r²SCAN+D3(BJ) gives Hf₃SnS₄Se₂Te₂ (Cm, monoclinic) a computed band gap of 0.00 eV.

hybrid DFT (HSE06) predicts that the (001) surface of ZrGe₃ (Cmcm, orthorhombic) (9.6 Å film) has a computed band gap of 0.00 eV.

hybrid DFT (HSE06) predicts that ordered YIn₀.₅Ga₀.₅Al₂ (P4/mmm, tetragonal) has a computed band gap of 0.00 eV.

DFT (PBEsol) gives MoCoP (Pnma, orthorhombic) a computed band gap of 0.00 eV.

HSEsol predicts that the (10-10) surface of Cs2PtF6 (P-3m1) (10.7 Å film) has a computed band gap of 4.85 eV.

hybrid DFT (HSE06) predicts that the (11-20) surface of Ba₂Pt₂Al (R-3m, rhombohedral) (4.4 Å film) has a computed band gap of 0.00 eV.

HSE12s gives ordered W₀.₆₂₅Mo₀.₃₇₅ (P4/mmm, tetragonal) a computed band gap of 0.00 eV.

r²SCAN+rVV10 predicts that Ni5O8 (C2/m) (remark: not the ground state) has a computed band gap of 0.41 eV.